Crystal & Space group & System & Method & Result \\
\hline
MgGa2S4 & C2/c & (110) surface, ending in S (out of GaS) over Ga (out of GaS), S (out of GaS), Ga (out of GaS) and S, from the bulk band edges & r²SCAN & ionization potential 6.41 eV \\
Cd$_2$ZnTe$_2$Se(100) surface & Cmc2$_1$ & outermost layer CdTe, subsurface ZnSe, from the bulk band edges & r2SCAN+rVV10 & ionization potential 5.54 eV \\
NiPS3 & C2/m & (001) surface, ending in 3 S over P, from the bulk band edges & r2SCAN+rVV10 & electron affinity 4.65 eV \\
CuAu-type copper indium disulfide & - & In-on-S antisite (In$_\text{S}$), at the chemical potential limit most favorable to the defect & r2SCAN with HSE06 band edges & formation energy with Fermi level at valence band top (charge +1) 1.15 eV; formation energy with Fermi level at valence band top (charge 0) 2.04 eV; formation energy with Fermi level at valence band top (charge -1) 3.29 eV \\